First-principles data

CoNi₅ (space group Amm2, orthorhombic) was studied in PBEsol+DMFT, where its calculated bandgap equals 0.0 eV.
TiNbRh6In4 (space group Pmmm) was studied in DFT-HSE06, where its calculated bandgap equals 0.0 eV.
Within SCAN+rVV10, MnCr₆Al₅ (space group Cmmm, orthorhombic) (remark: doubtful: it includes the strain energy of another functional's geometry) is found to have a formation enthalpy of -0.1 eV/atom.
Sc2Ga4AlInO12 (space group C2) (+2% uniaxial strain along [100]) was studied in DD-r2SCANH, where its calculated minimum vertical band gap equals 5.672 eV.